DFT results

PdNi5Se8 (space group F-43m)
functional: hybrid DFT (HSE06)
theoretical band gap E_g: 0.00 eV

Fe9Ge(0 1 0) (space group C2/m), film thickness 6.0 Å
functional: DFT (r2SCAN)
density of states N(E) averaged over approximately E_F ± 0.2 eV: 0.679 states/eV per atom
spin polarization around the Fermi energy: -52.93 %
largest on-site spin moment: 3.004 μ_B

lanthanum niobate(0 1 0) (space group Cmc2_1), film thickness 14.6 Å
functional: DFT (PBEsol)
EA: 3.48 eV

KInAu2I4 (space group I222)
functional: hybrid DFT (HSE06)
theoretical band gap E_g: 3.25 eV